First-principles data

## Ge vacancy near the Si(001)/pseudomorphic Ge interface, d = 2.2 Å into Ge from interface 1, 4 bonded Ge neighbours
TASK results
remark: one site in one model; shallow levels aren't counted
most stable defect charge state with the Fermi energy at the top of the germanium valence band: -1 e
q(E_F = E_C), Ge: -2 e